Simulation summary

According to ωB97M-V/SMD//B3LYP-D4, aqueous-phase Ge-O bond scission by H$_{3}$PO$_{4}$ in the SiGe oxide model cluster Ge(OH)$_{3}$-OSi(OH)$_{3}$ (3 further explicit waters, etchant at 1 mol/L, associative path) (remark: this method missed its lab check; the change with temperature is unreliable) has a ΔG‡ at 80 °C (maximum rise in G from the reactants or any prior minimum) of 54.6 kJ/mol, a log10 of the Eyring rate constant per bond (s⁻¹) at 80 °C and 1 M etchant of 4.8, a ΔG‡ at 160 °C (maximum rise in G from the reactants or any prior minimum) of 74.4 kJ/mol and a log10 of the Eyring rate constant per bond (s⁻¹) at 160 °C and 1 M etchant of 4.0.